DFT results

Crystal  Space group  Case  Theory  Isomer shift against Ir metal (Ir) [mm/s]
TaRhIrPd  Pmmm  193Ir Mössbauer spectrum  r2SCAN  0.59
Sr2IrZn3Sn4  P-4m2  193Ir Mössbauer spectrum  r2SCAN  -0.69